Calculations on Co₃Ni₂Cu₃Al₈ [Pmm2] (under 5 GPa pressure) with DFT-PBEsol yield an atomic volume of 11.6 Å^3/atom. With DFT (LDA), we obtain for Ga2AlN3 [R3] a mh* (harmonic average over directions) of 0.529 mₑ. With r2SCAN+D3(BJ)-ATM, we obtain for Mg₂Cd₂CaZnO₆ [Cm] (remark: doubtful) a mh* (harmonic average over directions) of 2.528 mₑ. With SevenNet-0 (machine-learned potential), we obtain for GeSn3O4 [Cm] (remark: doubtful: it includes the strain energy of another functional's geometry) an E_f of -1.17 eV per atom. Calculations on Li2ClI [R-3m] (-3.6% biaxial strain in the (10-10) plane) with DFT-PBE yield a strain energy per atom of 6.989 meV per atom and an average in-plane normal stress (+ tensile, − compressive) of -1.291 GPa. With PET-OMat-S (machine-learned potential), we obtain for ordered NaTa₀.₅Nb₀.₅N₂ [C2/m] an atomic volume of 12.2 Å^3/atom. With DFT-PBE, we obtain for a 2D slab of WSeTe a calculated minimum direct band gap of 1.500 eV. With DFT-PBE, we obtain for ordered Mg₀.₂₅Zn₀.₇₅O [Pm] (under 4 GPa pressure) a lattice parameter along the a axis of 5.211 Å, a lattice constant b of 3.267 Å, a cell parameter along the c axis of 5.630 Å, a mass density of 4.928 g/cm^3, a mean nearest-neighbor separation of 1.974 Å and a shortest O–X distance (X in the first shell) of 1.960 Å. Calculations on γ′-NbCo₃ with PET-OMat-S (machine-learned potential) (remark: without LO-TO splitting) yield a highest phonon wavenumber at q = 0 (without LO–TO splitting) of 245 1/cm. With DFT (LDA), we obtain for Fe3NiB2 [Fmm2] (+1% biaxial strain in the (001) plane) an atomic volume of 8.4 Å^3/atom. With DFT-r2SCAN, we obtain for ordered In₀.₇₅Ga₀.₂₅Te [I422] ((001) plane strained biaxially by +2%) a strain energy per atom of 3.230 meV per atom and an average in-plane normal stress (+ tensile, − compressive) of 0.794 GPa. Calculations on rutile HfO₂ with DFT-HSE06 yield a calculated bandgap of 5.61 eV. When HfO2 (amorphous) is measured, the band gap is 5.7 eV (electron energy loss spectroscopy). Calculations on CsCeO₂ [P4/mmm] (under uniaxial strain of +2% in the [001] direction) with DFT-r2SCAN (remark: doubtful: the run may have ended in a false, metastable or unconverged electronic or spin state) yield a magnetic moment per atom of 0.07 μB per atom. With DFT-r2SCAN, we obtain for ordered In₀.₆Al₀.₄N [R3m] an atomic volume of 13.5 Å^3/atom. With DFT-PBE, we obtain for Ge3Sn3N8 [P-6] (remark: doubtful) a mh* (harmonic average over directions) of 1.979 mₑ. With DFT-PBE, we obtain for a 2D slab of ordered GaTe₀.₅Se₀.₂₅S₀.₂₅ (uniaxial Δa/a0 = -2%, with a the shortest lattice vector) a calculated minimum direct band gap of 1.486 eV.